DFT results

r²SCAN with spin–orbit coupling gives trigonal AgF₆LiTi in P3̄1c, no. 163 a r2SCAN gap with SOC of 2.50 eV.

r²SCAN with spin–orbit coupling gives orthorhombic CdMgO₄Pd in Imma, no. 74 a r2SCAN gap with SOC of 1.11 eV.